With r²SCAN, we obtain for the (101) surface of SrSc2In3 (P4/mmm) (3.5 Å film) a vacuum work function of 3.43 eV.
With DFT-LDA, we obtain for a (10-10) slab of hexagonal Ag5Se (P-62m, no. 189) (film thickness 8.7 Å) (remark: doubtful) a vacuum work function of 4.67 eV.
Calculations on a (110) slab of cubic LiScAuAl (F-43m, no. 216) (film thickness 6.8 Å) with r²SCAN yield a vacuum work function of 3.22 eV.
Calculations on a (10-10) slab of 3R-copper gallium oxide (film thickness 6.9 Å) with HSE yield a vacuum work function of 5.75 eV.